crystal	case	functional	remark	result
W(110) (clean surface)	surface W atom (bonded to 10 W, and to O of the adsorbate; level with the adsorbate-free surface's top heavy atom; one of 3 alike) beside adsorbed atomic O, adsorption density 0.88 nm⁻²	PBEsol ΔSCF on r2SCAN+rVV10 geometries	its lab check passed, but had no case like this	core-level W 4f7/2 binding energy (from the Fermi level, calibrated to one measured line) 31.49 eV; core-level W 4f7/2 binding-energy shift (relative to the substrate's own line) 0.10 eV
amorphous InGaZnO4 with a surface OH density of 6.9 nm⁻²	W atom (in F5W; bonded to 5 F, and to 2 O of the surface) of the adsorbed product of the step O-H* + WF6 → O-WF5* + HF, adsorption density 0.86 nm⁻²	HSE06 ΔSCF on r2SCAN+rVV10 geometries	its lab check passed, but had no case like this; one small patch, and a learned potential made the glass; the surface is metastable, as it has a lower form; its calibration, in a metal, may not carry over; the product may have lower forms; less sure, as electrons probably drifted into a level that the hole pulls down; functionals disagree widely; less sure for a transition metal in a compound	core-level W 4f7/2 binding energy (from the vacuum level of the adsorbate-free surface, calibrated to one measured line) 42.79 eV
p(2×2)-O/Ir(111) (0.25 ML, fcc hollow)	W atom (bonded to 5 Cl, and to O of the surface) of intact adsorbed WCl5, adsorption density 0.98 nm⁻²	PBEsol ΔSCF on r2SCAN+rVV10 geometries	its lab check passed, but had no case like this; its calibration, in a metal, may not carry over; a bond of the surface opens; less sure for a transition metal in a compound	core-level W 4f7/2 binding energy (from the Fermi level, calibrated to one measured line) 33.07 eV
amorphous HfO2 sandwiched between two W(110) electrodes	W atom (bonded to 10 W at 2.64 to 3.25 Å and 1 Hf at 2.70 Å; in the electrode's outer plane) in a stack	LAK ΔSCF on r2SCAN geometries	atoms' shifts narrowly missed their lab check; one small model of the interface; the stack has a lower, rebuilt form	core-level W 4f7/2 binding energy (from the Fermi level, calibrated to one measured line) 30.54 eV; core-level W 4f binding-energy shift (relative to the mean line inside the electrode) -0.62 eV
amorphous Al2O3 between W(110) electrodes with 6.2 more O per nm²	W atom (bonded to 1 O at 2.14 Å and 8 W at 2.63 to 3.12 Å; in the electrode's outer plane) in a stack	r2SCAN ΔSCF	atoms' shifts narrowly missed their lab check; one small model of the interface; the stack has a lower, rebuilt form	core-level W 4f7/2 binding energy (from the Fermi level, calibrated to one measured line) 31.16 eV; core-level W 4f binding-energy shift (relative to the mean line inside the electrode) 0.04 eV
W(110)/a-SiO2/W(110) MIM structure with 1.8 added oxygen atoms per nm²	W atom (bonded to 10 W at 2.59 to 3.21 Å; in the electrode's outer plane) in a stack	r2SCAN ΔSCF	atoms' shifts narrowly missed their lab check; one small model of the interface; the stack has a lower, rebuilt form	core-level W 4f7/2 binding energy (from the Fermi level, calibrated to one measured line) 30.66 eV; core-level W 4f binding-energy shift (relative to the mean line inside the electrode) -0.44 eV
orthorhombic Hf0.5Zr0.5O2 between W(001) electrodes with 6.0 more O per nm²	W atom (bonded to 2 O at 1.96 to 2.54 Å and 8 W at 2.68 to 3.30 Å; in the electrode's outer plane that the polarization points towards) in a stack	LAK ΔSCF on r2SCAN geometries	atoms' shifts narrowly missed their lab check; one small model of the interface; the stack has a lower, rebuilt form	core-level W 4f7/2 binding energy (from the Fermi level, calibrated to one measured line) 31.33 eV; core-level W 4f binding-energy shift (relative to the mean line inside the electrode) 0.30 eV
silanol-terminated SiO2 (α-cristobalite, (101) face) with 4.9 single ≡Si–OH sites per nm²	W atom (in F4HW; bonded to H and 4 F, and to 2 O of the surface) of the adsorbed product of the step O-WF5* + Si2H6 → O-WHF4* + SiH2(SiH3)F (earlier: WF6 binds at O-H and loses F as HF), adsorption density 0.61 nm⁻²	HSE06 ΔSCF on r2SCAN+rVV10 geometries	its lab check passed, but had no case like this; its calibration, in a metal, may not carry over; the product may have lower forms; less sure, as electrons probably drifted into a level that the hole pulls down; functionals disagree widely; less sure for a transition metal in a compound	core-level W 4f7/2 binding energy (from the vacuum level of the adsorbate-free surface, calibrated to one measured line) 43.42 eV
pristine RuAl(110)	W atom (in C4O4W; bonded to 4 C, and to 2 Ru and Al of the surface) of reacted W(CO)6 (split into C4O4W (on Al and Ru) and 2 × CO (on Ru)), adsorption density 1.00 nm⁻²	PBEsol ΔSCF on r2SCAN+rVV10 geometries	its lab check passed, but had no case like this; its calibration, in a metal, may not carry over; other products may be lower; less sure for a transition metal in a compound	core-level W 4f7/2 binding energy (from the Fermi level, calibrated to one measured line) 30.87 eV
amorphous Al2O3 with a surface OH density of 7.2 nm⁻²	W atom (in C12H31N4W; bonded to 4 N, and to O of the surface) of reacted W(NtBu)2(NMe2)2 (turned into C12H31N4W (with H from the slab, on O)), adsorption density 0.45 nm⁻²	r2SCAN ΔSCF on r2SCAN+rVV10 geometries	its lab check passed, but had no case like this; one small patch, and a learned potential made the glass; the surface is metastable, as it has a lower form; its calibration, in a metal, may not carry over; other products may be lower; less sure for a transition metal in a compound	core-level W 4f7/2 binding energy (from the vacuum level of the adsorbate-free surface, calibrated to one measured line) 38.80 eV